Crystal, Space group, Case, Method, Remark, Result
SnGeO3, C2/m, -0.75% biaxial strain in the (001) plane, rev-vdW-DF2, doubtful, average electron effective mass 0.42 m0
Pb3ZrHf2O9, P4/mmm, -, SevenNet-0 (machine-learned potential), -, lowest zone-center optical phonon frequency (negative if imaginary) -124.8 1/cm